Computed values

monoclinic FeSbS in P21/c
functional: HSE06 hybrid DFT
calculated E_gap: 1.34 eV